Simulation summary

## MnAl (Pm-3m), +0.8% equibiaxial strain in (001)
LDA results
density of states within about 0.2 eV of the Fermi level: 1.052 states/eV per atom
mean Fermi velocity: 2.798 10⁵ m/s
spin polarisation near the Fermi level: -81.89 %
largest spin moment on one atom: 1.676 μB
energy relative to the unstrained cell: -0.223 meV/atom
mean in-plane stress, positive in tension: -0.150 GPa
expt.: unstrained MnAl (τ, P4/mmm): ordered moment 1.94 μB (for Mn)

## Ti3NbCoAl5 (P4mm), uniaxial [001] strain of -3%
LDA results
density of states within about 0.2 eV of the Fermi level: 0.784 states/eV per atom

## Co2Cu3Pt3 (Pm)
rVV10 results
density of states within about 0.2 eV of the Fermi level: 0.932 states/eV per atom
spin polarisation near the Fermi level: -55.70 %
largest spin moment on one atom: 1.760 μB

## HfNbF6 (Fm-3m), +0.5% equibiaxial strain in (111)
r²SCAN results
density of states within about 0.2 eV of the Fermi level: 1.344 states/eV per atom
energy relative to the unstrained cell: -0.034 meV/atom
mean in-plane stress, positive in tension: -0.061 GPa

## IrPt2Cu3 (Pmmm)
PBEsol+SOC results
density of states within about 0.2 eV of the Fermi level: 0.715 states/eV per atom

## YbScRh2Te2 (P-4m2), biaxially strained by +1% in the (001) plane, cell otherwise fixed
PBEsol results
remark: doubtful: two programs disagree under PBEsol
density of states within about 0.2 eV of the Fermi level: 0.580 states/eV per atom
energy relative to the unstrained cell: 2.957 meV/atom

## Nb8Fe (Fmmm), at p = 2 GPa
r2SCAN+rVV10 results
density of states within about 0.2 eV of the Fermi level: 0.953 states/eV per atom

## Zr4NbC3N2 (R-3m)
PBEsol results
density of states within about 0.2 eV of the Fermi level: 0.232 states/eV per atom

## Rb2PdPtO4 (Amm2), biaxially strained by +2.4% in the (100) plane, cell otherwise fixed
OFR2 results
density of states within about 0.2 eV of the Fermi level: 0.781 states/eV per atom

## MgV4Co5 (P4/mmm)
r²SCAN results
density of states within about 0.2 eV of the Fermi level: 0.489 states/eV per atom
spin polarisation near the Fermi level: 76.44 %
largest spin moment on one atom: 1.511 μB

## W3Au (Pm-3n), -0.8% uniaxial strain along [111]
v2-sregTM results
remark: doubtful
density of states within about 0.2 eV of the Fermi level: 0.625 states/eV per atom

## NbZr2C2 (Immm)
r2SCAN+rVV10 results
density of states within about 0.2 eV of the Fermi level: 0.461 states/eV per atom

## In5N3As2 (I4/mmm), at p = 12 GPa
PBEsol results
density of states within about 0.2 eV of the Fermi level: 0.252 states/eV per atom

## ZrNiSi3 (Cmmm)
r²SCAN results
density of states within about 0.2 eV of the Fermi level: 0.187 states/eV per atom

## Sr2NiCuP2 (P-6m2)
LDA results
density of states within about 0.2 eV of the Fermi level: 0.402 states/eV per atom

## Cr4Al3 (I4/mmm), +0.8% equibiaxial strain in (001)
r²SCAN results
remark: doubtful
density of states within about 0.2 eV of the Fermi level: 0.248 states/eV per atom
spin polarisation near the Fermi level: 74.50 %
largest spin moment on one atom: 2.594 μB
energy relative to the unstrained cell: 1.445 meV/atom
mean in-plane stress, positive in tension: 2.075 GPa

## BaLaTi2C5 (P4/mmm)
LDA results
density of states within about 0.2 eV of the Fermi level: 0.469 states/eV per atom

## Hf5TaVC3 (P3m1)
PBEsol results
density of states within about 0.2 eV of the Fermi level: 0.593 states/eV per atom
spin polarisation near the Fermi level: 0.06 %
largest spin moment on one atom: 0.931 μB

## NbSnS3Se (P3m1)
HSE06 results
density of states within about 0.2 eV of the Fermi level: 0.321 states/eV per atom

## Sc4PAsBi2 (P2/m)
r²SCAN results
density of states within about 0.2 eV of the Fermi level: 0.211 states/eV per atom

## V5Se4 (I4/m), +1.5% uniaxial strain along [100]
r²SCAN results
density of states within about 0.2 eV of the Fermi level: 0.695 states/eV per atom
energy relative to the unstrained cell: 1.305 meV/atom
uniaxial stress, positive in tension: 1.838 GPa

## Sc3RuIr2Ga3 (P-62m), constrained to the Sc3RuCo2Ga3 lattice
r²SCAN results
remark: doubtful
density of states within about 0.2 eV of the Fermi level: 0.735 states/eV per atom

## ZrCuF6 (Fm-3m), constrained to the ZrAuF6 lattice
r²SCAN results
remark: doubtful: the average over energy may be far from the value at the Fermi level itself, and can even change the other way
density of states within about 0.2 eV of the Fermi level: 0.587 states/eV per atom

## LuNi2 Laves phase (Fd-3m)
HSE06 results
density of states within about 0.2 eV of the Fermi level: 0.421 states/eV per atom